Calculations on one fluorine atom on free-standing monolayer hexagonal BN with a Stone–Wales defect (the relaxed defect's two sides differ, and one is called the upper, at its deepest site) with HSE06-D3(BJ) on r2SCAN+rVV10 geometries (remark: bonds of the sheet break open; new bonds form within the sheet; the atom heals the defect) yield a M$_{tot}$ (spin) of 1 μ_B and a theoretical band gap at Γ for a periodic sheet of 72 atoms of 0.40 eV.
Calculations on interstitial H near the HfO$_2$/GaN(0001) interface (interface 1: amorphous HfO$_2$ on the (0001) Ga-terminated face of GaN, site 1.0 Å into the HfO$_2$, bonded to 1 O at q = +1, to 2 Hf at q = -1) with HSE06 hybrid DFT (remark: one site in one model; the H stays a proton, with its electrons on the stack's own atoms) yield a net spin magnetic moment in charge state 0 of 1 μ_B, a minimum bond length at the H atom (H–O bond), charge state 0 of 0.987 Å, a net atomic charge on the H atom from IAO population analysis, charge state 0 of 0.36 e and a largest Hirshfeld-projected spin on any one atom, an Hf atom, charge state 0 of 0.30 μ_B.
Calculations on vacant O site near the boundary between non-crystalline ZrO$_2$ and non-crystalline Al$_2$O$_3$ (1.9 Å from interface 1 in a-Al$_2$O$_3$, coordinated by 3 Al) with HSE06 hybrid DFT (remark: one site in one model) yield a net spin magnetic moment in charge state +2 of 0.00 μ_B and a shortest Al···Al separation across the vacancy, charge state +2 of 3.27 Å.
Calculations on an As vacancy near the interface of Al2O3 on cation-terminated In0.5Ga0.5As(001) (4.9 Å into the In0.5Ga0.5As from interface 1, the upper cation-terminated (001) face of In0.5Ga0.5As against Al2O3, at a site bonded to 2 Ga + 2 In) with HSE06 hybrid DFT (remark: one site in one model) yield a net spin magnetic moment in charge state -1 of 0.00 μ_B and a d$_{min}$(Ga-In) across the vacancy, q = -1 of 2.80 Å.